First-principles data

Crystal, Symmetry, Case, Method, Remark, ⁸⁹Y isotropic hyperfine coupling constant [MHz], ⁸⁹Y uniaxial hyperfine constant (A∥ − a_iso)/2 [MHz]
cubic Y2O3, Ia-3, "Ca on Y's site next to N on O's site, charge +1, spin 1/2, on the Y site with 6 O at a mean 2.28 Å, about C1 symmetry, nucleus: Y with 6 O at 2.24 to 2.35 Å, 5.01 Å from the atom with the most spin", PBEsol on HSE06 geometries, the isotropic part lacks core polarization, -2.37, -0.27